Calculated properties

compound	space group	system	method	remark	vacuum work function [eV]
S3 Sb4 Se1 Te2	-	neutral Te vacancy (6-fold site) in a sheet, 20-site supercell	DFT-PBEsol	doubtful	4.6
Ag3 Li1(10-10) surface	P63/mmc	9.8 Å thick layer	DFT-r2SCAN	-	4.1
Ir1 La1 Si3(1 0 0) surface	I4mm	8.5 Å thick layer	DFT-PBEsol	-	4.1
B1 Cr1	-	slab cut parallel to the (001) plane, ca. 9 Å thick, outermost chromium exchanged for tungsten	DFT-r2SCAN	-	4.3
1T-TiSe2	P-3m1	nanosheet, N = 5 layers	optB88-vdW	-	5.6
Al1 Pt1	-	slab cut parallel to the (110) plane, ca. 13 Å thick, outermost aluminum exchanged for gallium	DFT-PBEsol	-	4.8
FeGa3	P42/mnm	(001) surface, 6.5 Å film	DFT-PBEsol	-	4.4
Cu4 Pt1(0 0 1) surface	Immm	6.6 Å thick layer	DFT-r2SCAN	-	4.4
B4 Co1 Mn1(1 1 0) surface	Pmm2	7.1 Å thick layer	DFT-PBEsol	-	5.2
TiS2	P-3m1	sheet, 3 layers	DFT (LDA)	-	6.1
B1 N1	-	slab cut parallel to the (110) plane, ca. 9 Å thick, outermost boron exchanged for indium	AM05	-	4.0
Mg1 S1	-	slab cut parallel to the (001) plane, ca. 10 Å thick, outermost magnesium exchanged for manganese	DFT-PBEsol	-	4.2